Formula; Symmetry; Functional; Result
SrLa2Rh; P63/mmc; r²SCAN; "unscreened intraband plasma energy 2.44 eV; first (lowest) plasmon energy 9.75 eV; plasmonic FOM (−Re ε/Im ε) at 633 nm 0.22; solar absorptance at zero transmittance 47 %; visible light transmittance of a 10 nm film 40 %; hyperbolic window width 0.00 eV"
Bi3Zn2Sr2; Cmcm; r2SCAN+rVV10; "unscreened intraband plasma energy 3.75 eV; lowest of the three principal unscreened plasma energies 1.05 eV; first (lowest) plasmon energy 11.49 eV; solar absorptance at zero transmittance 48 %; visible light transmittance of a 10 nm film 23 %; hyperbolic window width 0.34 eV"
AlZnCu4TiSc; P4/mmm; r²SCAN; "unscreened intraband plasma energy 4.16 eV; first (lowest) plasmon energy 14.75 eV; plasmonic FOM (−Re ε/Im ε) at 633 nm 0.14; solar absorptance at zero transmittance 46 %; visible light transmittance of a 10 nm film 39 %; hyperbolic window width 0.00 eV"
Ag4RuY5; P4/mmm; r²SCAN; "unscreened intraband plasma energy 4.31 eV; lowest of the three principal unscreened plasma energies 4.16 eV; first (lowest) plasmon energy 11.47 eV; plasmonic FOM (−Re ε/Im ε) at 633 nm 0.28; solar absorptance at zero transmittance 41 %; visible light transmittance of a 10 nm film 43 %"
AgTi3N; Cmcm; r²SCAN; "unscreened intraband plasma energy 2.92 eV; lowest of the three principal unscreened plasma energies 2.21 eV; first (lowest) plasmon energy 14.10 eV; plasmonic FOM (−Re ε/Im ε) at 633 nm 0.16; solar absorptance at zero transmittance 44 %; visible light transmittance of a 10 nm film 26 %"
Pd3CrH; Pm-3m; r²SCAN; "unscreened intraband plasma energy 4.25 eV; first (lowest) plasmon energy 20.41 eV; plasmonic FOM (−Re ε/Im ε) at 633 nm 0.34; solar absorptance at zero transmittance 38 %; visible light transmittance of a 10 nm film 38 %; mean imaginary dielectric constant ε₂ due to interband transitions at wavelengths of 800 to 2500 nm 38"
V4Ti2Si3C3; C2/c; r²SCAN; "unscreened intraband plasma energy 3.27 eV; lowest of the three principal unscreened plasma energies 1.84 eV; first (lowest) plasmon energy 21.11 eV; solar absorptance at zero transmittance 46 %; visible light transmittance of a 10 nm film 26 %; hyperbolic window width 0.00 eV"
Zn6Ca2Ba; P6/mmm; r²SCAN; "unscreened intraband plasma energy 4.90 eV; lowest of the three principal unscreened plasma energies 4.72 eV; first (lowest) plasmon energy 10.27 eV; plasmonic FOM (−Re ε/Im ε) at 633 nm 1.8; solar absorptance at zero transmittance 26 %; visible light transmittance of a 10 nm film 48 %"
Ti8FeCu3; P4/mmm; r²SCAN; "unscreened intraband plasma energy 3.36 eV; lowest of the three principal unscreened plasma energies 2.25 eV; first (lowest) plasmon energy 15.96 eV; plasmonic FOM (−Re ε/Im ε) at 633 nm 0.01; solar absorptance at zero transmittance 40 %; visible light transmittance of a 10 nm film 16 %"
GaPt2ScSr; I-4m2; r²SCAN; "unscreened intraband plasma energy 4.01 eV; lowest of the three principal unscreened plasma energies 3.84 eV; first (lowest) plasmon energy 13.10 eV; solar absorptance at zero transmittance 48 %; visible light transmittance of a 10 nm film 35 %; hyperbolic window width 0.00 eV"
Sn2Al3Y3; Cmcm; r²SCAN; "unscreened intraband plasma energy 2.87 eV; lowest of the three principal unscreened plasma energies 2.26 eV; first (lowest) plasmon energy 13.98 eV; solar absorptance at zero transmittance 44 %; visible light transmittance of a 10 nm film 24 %; hyperbolic window width 0.00 eV"
AlGaNi2Fe2Mn2; P-4m2; r²SCAN; "unscreened intraband plasma energy 3.52 eV; first (lowest) plasmon energy 16.41 eV; solar absorptance at zero transmittance 43 %; visible light transmittance of a 10 nm film 23 %; hyperbolic window width 0.00 eV; mean imaginary dielectric constant ε₂ due to interband transitions at wavelengths of 800 to 2500 nm 37"